- Ti2CuC (P63/mmc): SevenNet-l3i5 (machine-learned potential) lowest zone-centre optic mode frequency (negative when imaginary) 78.61 cm⁻¹
- VFeCoAl (F-43m): SevenNet-l3i5 (machine-learned potential) lowest zone-centre optic mode frequency (negative when imaginary) 116.8 cm⁻¹
- Pd5Ge (R32), in the unit cell of Pd5Sn: r²SCAN lowest zone-centre optic mode frequency (negative when imaginary) -26.84 cm⁻¹
- CdHg2In3Sb3Se3 (Cm): MACE-MPA-0 (machine-learned potential) lowest zone-centre optic mode frequency (negative when imaginary) 22.72 cm⁻¹
- CaMn2O8 (P-3m1): r2SCAN+D3(BJ) lowest zone-centre optic mode frequency (negative when imaginary) 54.57 cm⁻¹
- BeGaAlSe4 (I-4): GGA-PBEsol lowest zone-centre optic mode frequency (negative when imaginary) 90.89 cm⁻¹, average high-frequency dielectric constant 7.127, mean long-wavelength refractive index 2.670
- SrCa2LaNi (P4/mmm), -1.5% biaxial strain in the (100) plane: GGA-PBEsol lowest zone-centre optic mode frequency (negative when imaginary) 53.70 cm⁻¹
- Na4ZnAs2 (R-3m), (0001) biaxial strain, ε = -1.6%: GGA-PBEsol lowest zone-centre optic mode frequency (negative when imaginary) 37.75 cm⁻¹
- La2ZnSi (Pmc21): GGA-PBEsol lowest zone-centre optic mode frequency (negative when imaginary) 51.97 cm⁻¹
- Ba3La4O9 (R32): r²SCAN lowest zone-centre optic mode frequency (negative when imaginary) -31.56 cm⁻¹, average high-frequency dielectric constant 3.971, mean long-wavelength refractive index 1.993, birefringence n_∥ − n_⊥ relative to the optic axis -0.014
- ordered Mg0.5Hg0.5S (P3m1): GGA-PBEsol lowest zone-centre optic mode frequency (negative when imaginary) 23.36 cm⁻¹
- ZnAl2SnN4 (I-4): MACE-MPA-0+D3(BJ) (machine-learned potential) lowest zone-centre optic mode frequency (negative when imaginary) 164.2 cm⁻¹
- WPt3 (Pm-3m): MACE-MPA-0 (machine-learned potential) lowest zone-centre optic mode frequency (negative when imaginary) 90.28 cm⁻¹
- Nb4CuAgAl6 (C2/m): GGA-PBEsol lowest zone-centre optic mode frequency (negative when imaginary) 92.73 cm⁻¹
- Cs5AgI4 (I4/mmm): PET-MAD-S 1.6 (machine-learned potential) lowest zone-centre optic mode frequency (negative when imaginary) 11.50 cm⁻¹
- Os6AlSi (P4/mmm): PET-OMat-S (machine-learned potential) lowest zone-centre optic mode frequency (negative when imaginary) -76.83 cm⁻¹
- ordered Hf0.75Zr0.25GeSb (I4mm), under 4 GPa pressure: r²SCAN lowest zone-centre optic mode frequency (negative when imaginary) 92.80 cm⁻¹
- K2CaCdSb2 (P-4m2), [100] axis strained by +2.4%, remaining dimensions unchanged: HSE lowest zone-centre optic mode frequency (negative when imaginary) 69.64 cm⁻¹
- high-temperature hexagonal BaAl2O4, [1-100] axis strained by +1.5%, remaining dimensions unchanged: r²SCAN lowest zone-centre optic mode frequency (negative when imaginary) 49.35 cm⁻¹
- BaB2SiS6 (P1): PET-MAD-S 1.6 (machine-learned potential) lowest zone-centre optic mode frequency (negative when imaginary) 78.81 cm⁻¹
- InGa5Bi6 (P3m1), -1% biaxial strain in the (0001) plane: GGA-PBEsol lowest zone-centre optic mode frequency (negative when imaginary) 17.71 cm⁻¹
- TiSi3C4 (Amm2): GGA-PBEsol lowest zone-centre optic mode frequency (negative when imaginary) 184.7 cm⁻¹, average high-frequency dielectric constant 10.38, κ_l,avg (300 K) 123.1 W m⁻¹ K⁻¹, κ_l,avg (300 K, no isotope scattering) 136.5 W m⁻¹ K⁻¹, mean long-wavelength refractive index 3.222
- Nb8Ag (I4/mmm): GFN1-xTB (tight binding) lowest zone-centre optic mode frequency (negative when imaginary) 59.99 cm⁻¹
- D022 VNi3 (I4/mmm), uniaxially strained by -0.8% along [001]: HSE lowest zone-centre optic mode frequency (negative when imaginary) 201.6 cm⁻¹
- ordered Ge0.4Si0.6 (R3m): PET-MAD-S 1.6 (machine-learned potential) lowest zone-centre optic mode frequency (negative when imaginary) 58.80 cm⁻¹
- Fe2CoIr6 (P-31m), (0001) biaxial strain, ε = +3%: r²SCAN lowest zone-centre optic mode frequency (negative when imaginary) 51.63 cm⁻¹
- FeGe2 (I4/mcm), uniaxially strained by -0.8% along [001]: GGA-PBEsol lowest zone-centre optic mode frequency (negative when imaginary) 145.5 cm⁻¹
- BaPtZn (P63/mmc), uniaxially strained by -1% along [11-20]: GGA-PBEsol lowest zone-centre optic mode frequency (negative when imaginary) 48.39 cm⁻¹
- CaAuAg (Imm2): LDA lowest zone-centre optic mode frequency (negative when imaginary) 46.87 cm⁻¹
- Cd3ZnSe3Te (Pm): optPBE-vdW lowest zone-centre optic mode frequency (negative when imaginary) 29.18 cm⁻¹
- Ge3C (P3m1): LDA lowest zone-centre optic mode frequency (negative when imaginary) 63.35 cm⁻¹
- L12 TiIr3 (Pm-3m), (001) biaxial strain, ε = +2%: GGA-PBEsol lowest zone-centre optic mode frequency (negative when imaginary) 123.7 cm⁻¹